oxygen vacancy with incorporated nitrogen near the interface between amorphous SiO₂ and the amorphous InGaZnO₄ beneath it, 6.4 Å into the a-InGaZnO₄ from interface 1 / r²SCAN (remark: one site in one model; a nearby site is lower; a lower state of another sort isn't counted; a lower structure may be missing; includes a wider rearrangement of the stack; an unsure charge correction; not checked against measurements) / binding energy (positive if bound) relative to a free N atom (Fermi level at the VBM of amorphous InGaZnO4) 5.78 eV / binding energy (positive if bound) relative to a free N atom (Fermi level at mid-gap of amorphous InGaZnO4) 4.27 eV
oxygen vacancy with incorporated nitrogen near the interface between amorphous Al₂O₃ and the amorphous InGaZnO₄ beneath it, 2.5 Å into the a-InGaZnO₄ from interface 2 / HSE06 (remark: one site in one model; a nearby site is lower; a lower state of another sort isn't counted; includes a wider rearrangement of the stack; not checked against measurements) / binding energy (positive if bound) relative to a free N atom (charge +1 before and after) 5.22 eV
oxygen vacancy with incorporated nitrogen near the interface between amorphous Al₂O₃ and the amorphous In₃GaZn₂O₈ beneath it, 5.2 Å into the a-Al₂O₃ from interface 1 / r²SCAN (remark: one site in one model; a nearby site is lower; a lower state of another sort isn't counted; a lower structure may be missing; not checked against measurements) / binding energy (positive if bound) relative to a free N atom (Fermi level at the VBM of amorphous In3GaZn2O8) 1.71 eV / binding energy (positive if bound) relative to a free N atom (Fermi level at mid-gap of amorphous In3GaZn2O8) 2.46 eV / binding energy (positive if bound) relative to a free N atom (Fermi level at the CBM of amorphous In3GaZn2O8) 3.65 eV